DFT results

LDA run on Al5Ti3 (Pmm2) finished: electronic DOS in a window of about ±0.2 eV centered on the Fermi energy = 0.886 states/eV per atom
r²SCAN run on NbZn2 (P6/mmm) finished: room-temperature resistivity = 33.6 μΩ-cm
vdW-DF3-opt1 run on Ti3InSi2 (P4/mmm), on the lattice of Ti3InAl2 finished: electronic DOS in a window of about ±0.2 eV centered on the Fermi energy = 0.709 states/eV per atom
r²SCAN run on CPbSi4 (Imm2) finished: volumetric mass density = 4.760 g/cm3, mean nearest-neighbour (NN) spacing = 2.204 Å, lattice parameter along the a axis = 3.454 Å, b lattice parameter = 3.897 Å, unit-cell edge length c = 17.18 Å, mean Pb-site bond distance (CN = 2) = 2.401 Å
r²SCAN run on As4Nb3O4Ta (Cm) finished: V/N = 20.1 A^3/atom
N12 run on BaTa2O6 (Pbam) finished: V/N = 13.6 A^3/atom
GGA-PBEsol run on MoRu2Cu (I4/mmm) finished: volumetric mass density = 11.18 g/cm3, mean nearest-neighbour (NN) spacing = 2.639 Å, lattice parameter along the a axis = 3.867 Å, unit-cell edge length c = 7.182 Å, mean Ru-site bond distance (CN = 12) = 2.671 Å
optB88-vdW run on Cd2SeTe (P3m1) finished: V/N = 33.1 A^3/atom